First-principles data

ωB97M-V/SMD//B3LYP-D4 with no outer waters run on aqueous conversion of [TiO(C7H3NO4)(H2O)3] (pentagonal bipyramidal, singlet, ligand bound by 2 carboxyl O and 1 ring N) to [Ti(C7H3NO4)(OH)2(H2O)] (octahedral, singlet, ligand bound by 2 carboxyl O and 1 ring N), balanced by liquid water; ligand, in any protonation state: dipicolinate (remark: not checked against measurements) finished: standard Gibbs energy change at 25 °C = -2.9 kJ/mol
r²SCAN with half a core hole run on amorphous InZnO_x (In/Zn = 1/3), O atom (neighbours Zn at 1.94 Å (which has 4 O), Zn at 1.96 Å (3 O), Zn at 2.16 Å (5 O), In at 2.27 Å (6 O); 2.52 Å from the defect) at an O vacancy (charge +2; the missing O was bonded to 1 In and 3 Zn; nearest metals Zn at 2.1 Å, In at 2.2 Å, Zn at 2.3 Å, Zn at 2.4 Å and In at 3.4 Å), 1 eV broadening, energy scale calibrated to ZnO's measured peak (remark: such values missed their lab check; a learned potential made the glass; includes a lasting rearrangement of the glass) finished: peak energy of the O K-edge absorption (5th of 5 peaks) = 547.3 eV